Formula & Symmetry & Case & Method & Remark & Result & experiment \\
\hline
sulphotsumoite (Bi$_3$STe$_2$) & - & H interstitial defect & a hydrogen-like model (on r2SCAN+rVV10's band mass) & a hydrogen-like estimate & distance of the deepest charge transition level from the closer band edge 0.00 eV; acceptor level above the VBM 0.00 eV & - \\
CuO$_4$Ru & I4$_1$md, No. 109 & - & DFT (r2SCAN) & - & magnetization M 0.00 μB per atom & - \\
As$_5$BrSr$_8$ & I$\bar{4}$, No. 82 & - & r2SCAN+rVV10 & - & E$_f$ -1.52 eV/atom & - \\
Ge$_2$P$_2$S$_6$ & R$\bar{3}$, No. 148 & - & G₀W₀@r2SCAN & - & computed fundamental band gap from G₀W₀ 2.25 eV & - \\
LaNiSn$_2$ & Cmcm, No. 63 & - & DFT (r2SCAN) & - & crystallographic density D$_x$ 7.66 g cm⁻³; energy relative to competing phases -26 meV per atom; cohesive energy (E$_{coh}$) 4.45 eV/atom; DOS at E$_F$ 0.47 per eV per atom & - \\
C$_5$HfTa$_4$ & I4/m, No. 87 & - & DFT (r2SCAN) & - & crystallographic density D$_x$ 14.10 g cm⁻³; energy relative to competing phases 3 meV per atom; cohesive energy (E$_{coh}$) 8.41 eV/atom; DOS at E$_F$ 0.28 per eV per atom & - \\
Bi14CrO24 & P1 & - & r2SCAN+rVV10 & - & E$_f$ -1.42 eV/atom & - \\
CuGaTe$_4$Zn$_2$ & I$\bar{4}$2m, No. 121 & elements: metals & DFT (r2SCAN) & - & lowest antisite pair formation energy 0.19 eV & - \\
ferroelectric perovskite CdO$_3$Ti & Pna2$_1$, No. 33 & - & hybrid DFT (HSE06) & - & computed VBM–CBM gap 3.93 eV & CdO3Ti (phase not stated): band gap 2.8 eV \\
TiVO3 & R-3 & (11-20) surface & DFT (r2SCAN) & - & E$_{ad}$ (intact N$_2$, r2SCAN) -0.74 eV & - \\
K$_2$O$_3$Pb & Cmc2$_1$, No. 36 & - & evGW0 from r2SCAN & - & minimum direct band gap (evGW0) 3.83 eV & - \\
Cu$_2$S$_2$SiTe$_2$Zn & C2, No. 5 & - & an optimally tuned hybrid (PBE-based) & - & tuned short-range Fock exchange fraction α 26.4 %; spread of the WF selected for tuning 0.76 Å² & - \\